r²SCAN+rVV10//rev-vdW-DF2 predicts that the reaction CHNH2* → NH2* + CH* on Ir(111) precovered with 9.7 F per nm² (1.03 nm² cell) (remark: the same calculation in rev-vdW-DF2 missed its lab check on clean surfaces' barriers) has a forward barrier E_a,fwd, referenced to the adsorbed reactant of 1.50 eV, a reverse activation barrier from the separately adsorbed products of 1.15 eV and a TS energy shift, covered minus clean surface, gas-referenced of -0.78 eV.
one-shot HSE06 on r²SCAN+rVV10 orbitals and geometries predicts that a free-standing (110) slab of tetragonal (P42/nmc) ZrO2 with 8 cation layers (indexed on a 3.6 × 3.6 × 5.2 Å cell, in-plane lattice relaxed, with areas as cut, bare) (remark: not checked against measurements; the k-mesh can miss a band edge) has an ionisation energy (mean of both faces) of 8.39 eV, a mean of the top- and bottom-surface EAs of 3.33 eV and a computed energy gap (counting any surface states) of 5.1 eV.
rev-vdW-DF2 on r²SCAN+rVV10 geometries gives one triplet O2 molecule in SiBCN (amorphous, 8 at% H, model formula Si28B24N54C8H10) (at one cell's lowest site, centred 2.52 Å from the nearest atom of the undisturbed glass, closest contact O to H 2.30 Å) (remark: not checked against measurements; the glass is a bond-switching model; the search can miss sites where the gas takes an electron or reacts) an insertion energy (from the gas phase, negative when bound) of -0.25 eV.
DFT (PBEsol) gives the band of the twist of CH2 bonded to C and Si (mixed with the rock of CH3 bonded to C; the higher in wavenumber of 2 such; one mode per cell) at the reacting site after the step N-H* + Si(nPr)Cl3 → N-Si(nPr)Cl2* + HCl on β-Si3N4(0001) with 6.0 NH2 and 6.0 NH per nm² (1.5 nm² cell) (remark: not checked against measurements; the product may have lower forms; rough, from few k-points) an integrated IR absorption intensity per cell, summed over both in-plane polarisations of 11 km/mol.
hybrid DFT (HSE06) predicts that near-interfacial V_O in model 2 of an amorphous SiO2/InGaZnO4 bilayer, both layers amorphous (1.8 Å into the amorphous SiO2 from interface 1, total charge 0, reaction: Si-Si + NH3 → Si-NH2 + H-Si) (remark: one path at one site in one model; may include a change elsewhere in the stack; more than one step, with one saddle converged; not checked against measurements) has an energy barrier from the initial state to the transition state of 0.49 eV and an energy of the transition state relative to the final state of 2.60 eV.
rev-vdW-DF2 gives the reaction CH3N(CH2)NH2* → CH3N(CH)NH2* + H* on W(110) (remark: this method missed its lab check) a forward barrier E_a,fwd, referenced to the adsorbed reactant of 0.46 eV.
optB86b-vdW gives a 3-layer stack of BN in Ab Ca Ab stacking (sites lettered from the bottom, anions in capitals) (remark: not checked against measurements) a lattice constant set equal to that of the freestanding monolayer of 2.510 Å, a binding energy per pair of adjacent layers of 24.99 meV/Å², a dipole potential step (upper vacuum relative to lower vacuum) of 0.0 mV and an out-of-plane 2D polarization (positive upward) of 0.000 pC/m.
PBE0-D3(BJ)//ωB97X-D3(BJ) gives the removal of CO from gaseous CF3CO to leave CF3 (parent molecule: trifluoroacetyl radical) (remark: not checked against measurements) a BDE at 0 K of 0.46 eV.
DD-RSH-CAM gives Mn at an interstitial site (Mn_i) in wurtzite AlN (space group P63mc) a nearest-neighbor Mn-N distance (charge state +4) of 1.98 Å, a nearest-neighbor Mn-N distance (charge state +3) of 1.93 Å, a nearest-neighbor Mn-N distance (charge state +2) of 2.03 Å, a nearest-neighbor Mn-N distance (charge state +1) of 2.05 Å, a nearest-neighbor Mn-N distance (charge state 0) of 2.07 Å and a nearest-neighbor Mn-N distance (charge state -2) of 1.93 Å.
r²SCAN-D4//ωB97X-D3(BJ) predicts that the removal of NCO from gaseous Ti(NCO)4 to leave Ti(NCO)3 (remark: not checked against measurements) has a BDE at 0 K of 4.36 eV.
DFT (r2SCAN) predicts that the perfect 60° dislocation in BP (space group F-43m) (Burgers vector 1/2⟨110⟩, line along ⟨110⟩, glide plane (111), core structure: glide set, with a 5/7 ring and a single period, dipole array with cores 16 Å apart) (remark: not checked against measurements) has a pre-logarithmic factor of the dislocation elastic energy of 0.971 eV/Å and a mean dislocation formation volume per unit length for the B and P cores of 2.1 Å³/Å.
r²SCAN-D4//ωB97X-D3(BJ) predicts that the gas-phase dissociation SnMe2F2 → SnMeF2 + CH3 (remark: not checked against measurements) has a BDE at 0 K of 2.64 eV.